Simulation summary

Cu$_2$CdSnTeS$_3$ (space group Cm, monoclinic) by r2SCAN meta-GGA -> mean interatomic distance between tellurium and its 4 nearest neighbouring atoms 2.672 Å, mean interatomic distance between sulfur and its 4 nearest neighbouring atoms 2.419 Å
Cu$_2$HgSiSTe$_3$ (space group Cm, monoclinic) by r2SCAN meta-GGA -> mean interatomic distance between tellurium and its 4 nearest neighbouring atoms 2.635 Å
Mg$_6$TeS$_5$ (space group Cm, monoclinic) by r2SCAN meta-GGA -> mean interatomic distance between tellurium and its 4 nearest neighbouring atoms 2.731 Å, mean interatomic distance between sulfur and its 4 nearest neighbouring atoms 2.468 Å
MgCdZn$_2$TeSe$_3$ (space group Cm, monoclinic) by r2SCAN meta-GGA -> mean interatomic distance between tellurium and its 4 nearest neighbouring atoms 2.701 Å, mean interatomic distance between selenium and its 4 nearest neighbouring atoms 2.549 Å
Zn$_6$S$_2$TeSe$_3$ (space group P1, triclinic) by r2SCAN meta-GGA -> mean interatomic distance between tellurium and its 4 nearest neighbouring atoms 2.598 Å
Ag2Al2TeSe3 (space group Pm) by r2SCAN meta-GGA -> mean interatomic distance between tellurium and its 4 nearest neighbouring atoms 2.702 Å, mean interatomic distance between selenium and its 4 nearest neighbouring atoms 2.553 Å
AuCuGa$_2$Te$_2$Se$_2$ (space group C2, monoclinic) by r2SCAN meta-GGA -> mean interatomic distance between tellurium and its 4 nearest neighbouring atoms 2.636 Å, mean interatomic distance between selenium and its 4 nearest neighbouring atoms 2.493 Å
Ag2ZnSiS2Te2 (space group C2) by HSE06 hybrid DFT -> mean interatomic distance between tellurium and its 4 nearest neighbouring atoms 2.697 Å
Mg$_2$Zn$_3$Se$_3$TeS (space group Cm, monoclinic) by r2SCAN meta-GGA -> mean interatomic distance between tellurium and its 4 nearest neighbouring atoms 2.679 Å, mean interatomic distance between sulfur and its 4 nearest neighbouring atoms 2.404 Å
Hg$_2$Pb$_2$TeSe$_3$ (space group Fmm2, orthorhombic) by r2SCAN meta-GGA -> mean interatomic distance between tellurium and its 4 nearest neighbouring atoms 2.995 Å
MgZn$_3$Te$_2$SSe (space group Amm2, orthorhombic) by r2SCAN meta-GGA -> mean interatomic distance between tellurium and its 4 nearest neighbouring atoms 2.648 Å
magnesium cadmium telluride (MgCdTe$_2$) (space group Cm, monoclinic) by r2SCAN meta-GGA -> mean interatomic distance between tellurium and its 4 nearest neighbouring atoms 2.820 Å